Calculated properties

HSE06 run on Si dangling bond (backed by two Ge and one Si) with added F near the interface of HfO2/SiO2 on Si0.75Ge0.25(001) strained to Si, 0.6 Å inside Si0.75Ge0.25 from its lower (001) interface with SiO2 (interface 4) (remark: one site in one model; the site was built around H, so may be tight; a lower structure may be missing; not checked against measurements) finished: binding energy (positive if bound) relative to interstitial F 6.5 Å into the Si0.75Ge0.25 (Fermi level at the VBM of Si0.75Ge0.25) = 2.30 eV, binding energy (positive if bound) relative to interstitial F 6.5 Å into the Si0.75Ge0.25 (Fermi level at mid-gap of Si0.75Ge0.25) = 2.75 eV, binding energy (positive if bound) relative to interstitial F 6.5 Å into the Si0.75Ge0.25 (Fermi level at the CBM of Si0.75Ge0.25) = 2.23 eV